Crystal; System; Method; Remark; Total electron impact ionisation cross-section at 12 eV [Å²]; Total electron impact ionisation cross-section at 15 eV [Å²]; Total electron impact ionisation cross-section at 20 eV [Å²]; Total electron impact ionisation cross-section at 30 eV [Å²]; Total electron impact ionisation cross-section at 50 eV [Å²]; Total electron impact ionisation cross-section at 70 eV [Å²]
gaseous Pd(O2CH)2; name: bis(formato)palladium; binary-encounter-Bethe (BEB) theory on G0W0 levels//ωB97X-D3(BJ); not checked against measurements; 0.301; 1.70; 4.59; 9.32; 13.9; 15.4
gaseous IrO2(OH); name: hydroxodioxoiridium; binary-encounter-Bethe (BEB) theory on G0W0 levels//ωB97X-D3(BJ); not checked against measurements; 0.163; 0.947; 2.95; 6.04; 8.96; 9.91
gaseous Si(CH2SiMe3)(OMe)3; name: trimethoxy(trimethylsilylmethyl)silane; binary-encounter-Bethe (BEB) theory on G0W0 levels//ωB97X-D3(BJ); not checked against measurements; 0.810; 3.81; 11.2; 22.2; 31.2; 33.2
gaseous Si(OH)3(OMe); name: trihydroxy(methoxy)silane; binary-encounter-Bethe (BEB) theory on G0W0 levels//ωB97X-D3(BJ); not checked against measurements; 0.0543; 0.935; 3.39; 7.53; 11.5; 12.8
gaseous SbF4; name: antimony tetrafluoride; binary-encounter-Bethe (BEB) theory on G0W0 levels//ωB97X-D3(BJ); not checked against measurements; 0.0116; 0.108; 1.23; 3.74; 6.43; 7.55